1. the aqueous equilibrium [Ca(H2O)8]²⁺ + SO4²⁻ ⇌ [Ca(SO4)(H2O)5] + 3 H2O, ligand, in any protonation state: sulfate: r2SCAN-D4/SMD//B3LYP-D4 with 12 explicit outer waters (remark: the same calculation in ωB97M-V/SMD missed its lab check; the method's mean absolute error on like measurements is 1.9 log units) base-10 logarithm of the binding constant K at 25 °C 3.4
2. amorphous InGaZnO4, O atom (of a hydroxyl; neighbours In at 2.14 Å (which has 6 O), Zn at 2.21 Å (6 O); H at 0.981 Å; 0.98 Å from the defect) at interstitial H (charge +1; as a hydroxyl; nearest metals Zn at 2.5 Å, Zn at 2.5 Å, In at 2.6 Å, In at 2.8 Å and In at 3.1 Å): r2SCAN meta-GGA (remark: such values missed their lab check; a learned potential made the glass; includes a lasting rearrangement of the glass) NQCC C_Q for ¹⁷O 6.21 MHz, asymmetry parameter of the nuclear quadrupole interaction 0.73
3. CH3CHCH* → CH3CCH* + H* on Rh(111): r2SCAN+rVV10//rev-vdW-DF2 (remark: not checked against measurements; the slab's lower magnetic state isn't used) reaction energy E_rxn, non-interacting separate adsorbates -0.50 eV
4. beta-gallium oxide, vanadium substitutional on gallium, Wyckoff letter i, multiplicity 4, bonded to 6 O, mean bond length 2.00 Å: DD-RSH-CAM r_min(V–O), charge state q = -1 2.08 Å, displacement of V from the lattice site in charge state -1 0.04 Å